r²SCAN run on Y2MgInN [P4/mmm] finished: principal EFG component Vzz at the Y site = -13.4 ×10²¹ V/m², Y quadrupolar asymmetry parameter ηQ = 0.12, principal EFG component Vzz at the Mg site = -2.67 ×10²¹ V/m², Mg quadrupolar asymmetry parameter ηQ = 0.00, magnitude of the Mg quadrupole coupling constant = 12.9 MHz, highest nuclear quadrupole resonance frequency of magnesium = 3.86 MHz
r²SCAN run on CrAmOS2 [C2/m] finished: principal EFG component Vzz at the O site = 3.14 ×10²¹ V/m², O quadrupolar asymmetry parameter ηQ = 0.05, magnitude of the O quadrupole coupling constant = 1.94 MHz, highest nuclear quadrupole resonance frequency of oxygen = 0.583 MHz
r²SCAN run on KBi(IO3)3(OH) [P-1] finished: principal EFG component Vzz at the K site = -1.55 ×10²¹ V/m², K quadrupolar asymmetry parameter ηQ = 0.51, magnitude of the K quadrupole coupling constant = 2.27 MHz, highest nuclear quadrupole resonance frequency of potassium = 1.18 MHz, principal EFG component Vzz at the Bi site = -47.9 ×10²¹ V/m², Bi quadrupolar asymmetry parameter ηQ = 0.06
r²SCAN+U run on CuNi2AsO6 [P1] finished: principal EFG component Vzz at the Cu site = -22.7 ×10²¹ V/m², Cu quadrupolar asymmetry parameter ηQ = 0.30, magnitude of the Cu quadrupole coupling constant = 121 MHz, highest nuclear quadrupole resonance frequency of copper = 61.3 MHz, principal EFG component Vzz at the As site = -1.66 ×10²¹ V/m², As quadrupolar asymmetry parameter ηQ = 0.33
r²SCAN run on TaVCr4 [F-43m] finished: principal EFG component Vzz at the Ta site = 0.00 ×10²¹ V/m², principal EFG component Vzz at the V site = 0.00 ×10²¹ V/m², principal EFG component Vzz at the Cr site = -1.82 ×10²¹ V/m², Cr quadrupolar asymmetry parameter ηQ = 0.00, magnitude of the Cr quadrupole coupling constant = 6.60 MHz, highest nuclear quadrupole resonance frequency of chromium = 3.30 MHz
r²SCAN+rVV10 run on C4H8F4O2Te [C2/c] finished: principal EFG component Vzz at the O site = -18.0 ×10²¹ V/m², O quadrupolar asymmetry parameter ηQ = 0.81, magnitude of the O quadrupole coupling constant = 11.2 MHz, highest nuclear quadrupole resonance frequency of oxygen = 3.05 MHz, principal EFG component Vzz at the Te site = -38.6 ×10²¹ V/m², Te quadrupolar asymmetry parameter ηQ = 0.16
r²SCAN run on VRh6Ir [P4/mmm] finished: principal EFG component Vzz at the V site = -0.82 ×10²¹ V/m², V quadrupolar asymmetry parameter ηQ = 0.00, magnitude of the V quadrupole coupling constant = 1.03 MHz, highest nuclear quadrupole resonance frequency of vanadium = 0.221 MHz
r²SCAN run on Zr3FeAl3Sn2 [P-62m] finished: principal EFG component Vzz at the Al site = -2.64 ×10²¹ V/m², Al quadrupolar asymmetry parameter ηQ = 0.43, magnitude of the Al quadrupole coupling constant = 9.36 MHz, highest nuclear quadrupole resonance frequency of aluminum = 2.72 MHz, principal EFG component Vzz at the Sn site = -7.68 ×10²¹ V/m², Sn quadrupolar asymmetry parameter ηQ = 0.00
r²SCAN+rVV10 run on C8H8N2S [P-1] finished: principal EFG component Vzz at the S site = 14.0 ×10²¹ V/m², S quadrupolar asymmetry parameter ηQ = 0.03, magnitude of the S quadrupole coupling constant = 23.5 MHz, highest nuclear quadrupole resonance frequency of sulfur = 11.8 MHz
r²SCAN+U run on Sr2TaWO6 [Fm-3m] finished: principal EFG component Vzz at the Sr site = -0.022 ×10²¹ V/m², Sr quadrupolar asymmetry parameter ηQ = 0.00, magnitude of the Sr quadrupole coupling constant = 0.159 MHz, highest nuclear quadrupole resonance frequency of strontium = 0.027 MHz, principal EFG component Vzz at the W site = -0.41 ×10²¹ V/m², W quadrupolar asymmetry parameter ηQ = 0.00
r²SCAN run on ScMg2Au2Zn2 [R-3m] finished: principal EFG component Vzz at the Sc site = 0.84 ×10²¹ V/m², Sc quadrupolar asymmetry parameter ηQ = 0.00, magnitude of the Sc quadrupole coupling constant = 4.49 MHz, highest nuclear quadrupole resonance frequency of scandium = 0.961 MHz, principal EFG component Vzz at the Mg site = -0.46 ×10²¹ V/m², Mg quadrupolar asymmetry parameter ηQ = 0.00
r²SCAN run on TlHgIrF6 [P-31c] finished: principal EFG component Vzz at the Tl site = -2.13 ×10²¹ V/m², Tl quadrupolar asymmetry parameter ηQ = 0.00, principal EFG component Vzz at the F site = 13.0 ×10²¹ V/m², F quadrupolar asymmetry parameter ηQ = 0.80